Q: What does r2SCAN meta-GGA give for an O atom (bonded to 3 Ga; 3.04 Å from the defect) at an O vacancy holding one H (charge +1; as H on metal; the missing O was bonded to 3 In; nearest metals In at 1.9 Å, In at 2.2 Å, In at 2.3 Å, Ga at 2.9 Å and Ga at 3.5 Å) in non-crystalline InGaZnO4 formed by cooling at 3 kelvin per picosecond (remark: such values missed their lab check; a learned potential made the glass)?
A: The electric quadrupole coupling constant C_Q of the O-17 nucleus is 5.32 MHz and the EFG asymmetry parameter η is 0.55.